Calculated properties

bare InAs(110) slab, etch step HCl(g) → Cl (on 1 In) + H (on 1 As) (HCl splitting its H-Cl bond, starting over In and As), 1.57 nm² cell
functional: r2SCAN+rVV10
remark: charges from the smooth valence density
Bader charge Q_B (reacting In, TS): 0.73 e
Bader charge Q_B (reacting As, TS): -0.71 e
Bader charge Q_B (reacting Cl, TS): -0.49 e
Bader charge Q_B (reacting H, TS): 0.28 e

clean (10-10) surface of InN, reaction N2H4(g) → N2H3* + H* (dissociative adsorption; N2H3 goes to the In atom and H to the N atom) at two bonded surface atoms (bare In and bare N), 1.61 nm² cell
functional: r2SCAN+rVV10
net charge of the reacting In atom from Bader analysis of the transition state: 1.55 e
net charge of the reacting H atom from Bader analysis of the transition state: 0.49 e